Calculated properties

Compound  System  Functional  Remark  Harmonic wavenumber [cm-1]  Harmonic wavenumber with D in place of H [cm-1]
α-cristobalite SiO2(101) with 4.9 single silanols per nm²  band of the Si-O stretch of O bonded to Hf and Si (mixed with the Hf-O stretch of O bonded to Hf and Si; one mode per cell) at the reacting site before the step O-HfI3* + H2O → O-HfI2(OH)* + HI (earlier: HfI4 binds at O-H and loses I as HI), 1.6 nm² cell  r2SCAN+rVV10  such values missed their lab check in r2SCAN+rVV10  1018  1019